Computed values

SiHCl2 adsorbed on Si-terminated CoSi2(111) precovered with 3.4 (EtCp) per nm², 1.49 nm² cell by r²SCAN+rVV10//rev-vdW-DF2 (remark: the same calculation in rev-vdW-DF2 missed its lab check on clean surfaces; the layer has a lower arrangement that the search missed) -> ΔE_form with HCl, SiH4 and H2 gases as the energy reference -2.47 eV
oxygen vacancy (V_O) in amorphous indium yttrium oxide with In:Y = 5:1, averaged over sites, Fermi level at E_C, chemical potential from ½O2 by DD-PBE0 (remark: a learned potential made the glass; not checked against measurements; some of its traps are shallow in r2SCAN, and may ionise in a larger cell; at some sites another trap is over 1 eV lower) -> formation energy at charge 0 3.62 eV